the reaction CN* → C* + N* on Mo(321) | RPBE//rev-vdW-DF2 | E_a from the adsorbed reactant: 1.14 eV
reaction RuCp2* → Ru(Cp)* + (Cp)* on Ru(10-15) | RPBE//rev-vdW-DF2 (remark: DFT didn't follow the whole path) | E_a from the adsorbed reactant: 0.13 eV | E_a,app (from the gas-phase reactant): -0.49 eV